First-principles data

In6NbSbTe4 [C2/m] / HSE / energy of formation: -0.02 eV/atom
SbPTeSe2 [Cm, No. 8] / LDA (remark: doubtful: it includes the strain energy of another functional's geometry) / energy of formation: -0.03 eV/atom
ZnZr2C [P63/mmc, No. 194] / AM05 (remark: doubtful: it includes the strain energy of another functional's geometry) / energy of formation: -0.53 eV/atom
Ba2RuAlO6 [Fm-3m] / r²SCAN (remark: not the ground state) / energy of formation: -2.53 eV/atom
Al3Ga2P3N2 [R3m, No. 160] / LDA (remark: doubtful: it includes the strain energy of another functional's geometry) / energy of formation: -0.56 eV/atom
Pb2SrHf2O7 [I4/mmm] / WC / energy of formation: -2.74 eV/atom
Cs4Mg2Cd2AsP3 [Fmm2] / GGA-PBEsol / energy of formation: -0.54 eV/atom
BiAgSeF2 [Cmcm, No. 63] / HSE / energy of formation: -1.35 eV/atom
Nb2ZrSe4Te2 [P3m1, No. 156] / optB88-vdW / energy of formation: -0.88 eV/atom
MgLaPd2 [P4/mmm] / r²SCAN / energy of formation: -0.69 eV/atom
Zr3S2Se4 [P-3m1, No. 164] / rVV10 / energy of formation: -1.44 eV/atom
Cu2PbSrO2Se2 [P3m1, No. 156] / optPBE-vdW / energy of formation: -1.08 eV/atom
Cs4Cd2SeS3 [Cm] / MACE-MPA-0 (machine-learned potential) / energy of formation: -1.01 eV/atom
Ge2BiGaTe5 [Cm, No. 8] / HSE / energy of formation: -0.11 eV/atom
CaTi2Ir2 [I4/mmm] / WC (remark: doubtful: it includes the strain energy of another functional's geometry) / energy of formation: -0.67 eV/atom
Cu2SrSe2 [I4/mmm, No. 139] / PBEsol+D3 / energy of formation: -0.83 eV/atom
IrNiCuAl [F-43m] / HSE (remark: doubtful: it includes the strain energy of another functional's geometry) / energy of formation: -0.45 eV/atom
Pb3CdSe2Te2 [R3m] / GGA-PBEsol / energy of formation: -0.26 eV/atom
SnAuZr3Hf3 [R3, No. 146] / r²SCAN / energy of formation: -0.34 eV/atom
Ta2ZrWC3 [R3m] / OFR2 (remark: doubtful: it includes the strain energy of another functional's geometry) / energy of formation: -0.58 eV/atom
SnTiBa2O6 [Fm-3m, No. 225] / MACE-MPA-0 (machine-learned potential) / energy of formation: -2.78 eV/atom
ordered In0.6Ga0.4Sb [R3m, No. 160] / PET-OMAD-S (machine-learned potential) / energy of formation: -0.08 eV/atom
Sn2ZrN4 [R3m, No. 160] / LDA / energy of formation: -0.65 eV/atom
Cs2SCl4Br2 [I4/mmm] / WC (remark: doubtful: it includes the strain energy of another functional's geometry) / energy of formation: -1.10 eV/atom